DFT-r2SCAN gives Zr at the Σ11 (113)[1-10] symmetric tilt grain boundary in bcc Mo (substituting on the most compressed Mo site, one solute atom per 0.99 nm²) (remark: this method missed its lab check) an energy of the segregated solute minus that of the solute on a substitutional site in bulk Mo of 0.58 eV.